First-principles data

- beta-CuAlO2: DFT-r2SCAN rigidity modulus 44 GPa, elastic modulus (E) 117 GPa
- AgScSe2 (P3m1, trigonal), temperature: 300, mass of: Ag, mass: 27.0: Boltzmann equation in r2SCAN, with Ag's mass set to 27 mean fractional linewidth ⟨Γ/ω⟩ at room temperature from the phonon BTE (r2SCAN, one element assigned a different mass) 26.3 %
- Ti4NbO5 (P4/mmm, tetragonal): DFT-r2SCAN site magnetic moment (max.) 0.25 μB, net magnetization 0.00 T, magnitude of the spin polarization at the Fermi level 0.00 %, energy of the lowest non-ferromagnetic order relative to the ferromagnetic state -4.4 meV per magnetic atom
- Sc3Al8Ge (Pmmm, orthorhombic), NM calculation: DFT-r2SCAN rigidity modulus 60.8 GPa, elastic modulus (E) 149 GPa
- PtAsP (P213, cubic): r2SCAN+rVV10 formation energy from the elements -0.69 eV atom⁻¹
- Dy9S8F11 (Imm2, orthorhombic): DFT-HSE06 (remark: 4f levels left out) calculated Eg 2.18 eV
- BaWO3 (Pm-3m, cubic): r2SCAN+rVV10 bulk modulus K 200 GPa
- ordered Ga0.2Al0.8N (R3m, rhombohedral), temperature: 300, grain: 20: Boltzmann equation in PET-MAD, on a structure that the potential relaxed and DFT didn't mean LTC in 20 nm grains at room temperature from Boltzmann transport calculations using a machine-learned force field 22.12 W/mK
- PbTiTeO6 (Pna21, orthorhombic): DFT-HSE06 calculated Eg 2.97 eV
- LaCuTeSe (P21/c), (011) surface: r2SCAN+rVV10 surface formation energy 0.66 J m-2
- TiSe (P63/mmc, hexagonal): DFT-r2SCAN bulk modulus K 120 GPa
- Au6Ge5S9 (P2221, orthorhombic), wavelength: 555, thickness: 200: r2SCAN+rVV10 lowest plasma energy Ep over electric-field directions 0.00 eV, second-highest principal plasma energy divided by the highest 0.91, reflectivity at 555 nm 24 %, plasmonic FOM (−Re ε/Im ε) at 555 nm 0.00, lightness L* 59, CIELAB a* 11
- GdOBr (P4/nmm, tetragonal): r2SCAN+rVV10 bulk modulus K 40 GPa
- LiZnTiVN4(101) surface (Pc, monoclinic): DFT-r2SCAN surface formation energy 1.49 J m-2
- ScNi2B2C (P4/mmm, tetragonal): DFT-r2SCAN bulk modulus K 207 GPa
- ScInSe2 (R-3m): DFT-r2SCAN crystal density 5.17 g/cm³, energy above the convex hull of competing phases 39 meV/atom, energy of cohesion 4.23 eV atom⁻¹